Task: estimate the r²SCAN+rVV10 result for the reaction SiH3Cl(g) → SiH2Cl* + H* (dissociative adsorption) at two bonded surface atoms (bare Si and bare Si) on Si(110) with H termination away from the reaction site (slab model with a 1.25 nm² lateral cell).
Answer: Si-Si distance at the transition state (a bond that the reaction forms) 2.74 Å, H-Si distance at the transition state (a bond that the reaction forms) 1.62 Å, Si-H distance at the transition state (a bond that the reaction breaks) 1.68 Å and lower bound on the transition state's imaginary frequency 85 cm-1